Computed values

| Crystal | Space group | System | Theory | Remark | Formation energy E_f [eV] |
|---|---|---|---|---|---|
| CGeSi2 | R3m | neutral Ge on the C site, supercell size: 28 atoms, reference: pure elements | MACE-MPA-0 (machine-learned potential) | - | -0.10 |
| hexagonal Ag2O | P-3m1 | neutral O vacancy, 27-atom cell, O-rich growth conditions | DFT (PBE) | - | -0.43 |
| wurtzite InN | - | neutral O in an interstitial position, 36-atom cell, In-rich growth conditions | MACE-MPA-0+D3(BJ) (machine-learned potential) | - | 0.41 |
| diamond cubic Si | Fd-3m | neutral Cu in an interstitial position, supercell size: 32 atoms, reference: pure elements | SCAN | doubtful: it includes the strain energy of another functional's geometry | 1.75 |
| WS2 | P63/mmc | neutral Li interstitial, 24-atom cell, W-rich | DFT (PBEsol) | doubtful: it includes the strain energy of another functional's geometry | -0.06 |
| GaInO4Zn | R3m | neutral Ga vacancy, supercell size: 28 atoms, reference: pure elements | MACE-MPA-0 (machine-learned potential) | - | 8.09 |
| O8Si2TaY | I-4 | neutral O vacancy (site 2 of 2), supercell size: 24 atoms, reference: pure elements | DFT (PBEsol) | - | 5.50 |
| C5Ti8 | R-3m | neutral C vacancy (site 3 of 3), 26-atom cell, C-rich growth conditions | DFT (PBEsol) | - | 2.05 |
| MgO2Zn | P-6m2 | neutral F in an interstitial position, supercell size: 32 atoms, reference: pure elements | DFT (PBEsol) | - | -0.48 |
| GeN8Si5 | Pm | neutral Si vacancy (site 2 of 5), supercell size: 28 atoms, reference: pure elements | PBE+D3(BJ) | doubtful: it includes the strain energy of another functional's geometry | 11.15 |
| Ir3V | I4/mmm | neutral vanadium on the Ir site (site 1 of 2), 32-atom cell, Ir-rich growth conditions | r2SCAN meta-GGA | - | 1.44 |
| O7ScSi2Y | C2 | neutral O vacancy (site 3 of 4), supercell size: 33 atoms, reference: pure elements | DFT-LDA | - | 6.08 |
| HgMgS2 | R3m | neutral S vacancy (next to 3 Hg and 1 Mg), supercell size: 28 atoms, reference: pure elements | MACE-MPA-0+D3(BJ) (machine-learned potential) | - | 1.77 |
| CHf2In MAX phase | - | neutral C vacancy, supercell size: 32 atoms, reference: pure elements | PET-MAD-S 1.6 (machine-learned potential) | - | 3.56 |
| C5Hf4Zr | C2/m | neutral Hf interstitial, supercell size: 30 atoms, reference: pure elements | DFT (PBEsol) | - | 10.51 |
| C2HfTa | P4/mmm | neutral Hf on the Ta site, supercell size: 32 atoms, reference: pure elements | rev-vdW-DF2 | doubtful: it includes the strain energy of another functional's geometry | -0.93 |